How well do first-principles methods describe Ba2MgNpO6 (Fm-3m)?

Formation energy: calculated: r2SCAN+U -3.218 eV/atom; DFT-r2SCAN -3.228 eV/atom | expt.: -3096.9 kJ/mol, or -3.2097 eV/atom (formation enthalpy, 298.15 K)